[r²SCAN ΔSCF on r²SCAN+rVV10 geometries] clean Ru(0001), Cl atom (bonded to Si) of intact adsorbed SiCl2, coverage 0.99 per nm² (remark: its lab check passed, but had no case like this; at best metastable, as a reacted form is lower): Cl 2p3/2 BE (vs. E_F, one-point calibration to experiment) = 198.74 eV
[HSE06 ΔSCF on r²SCAN+rVV10 geometries] amorphous Al2O3 with 7.2 OH groups/nm², Cl atom (bonded to Si; Cl-Si 2.08 Å) of intact adsorbed SiMeCl3, coverage 0.90 per nm² (remark: its lab check passed, but had no case like this; one small patch, and a learned potential made the glass; the surface is metastable, as it has a lower form; at best metastable, as a reacted form is lower; a bond of the surface opens): E_B(Cl 2p3/2) (adsorbate-free surface E_vac = 0, calibrated to one experimental line) = 204.53 eV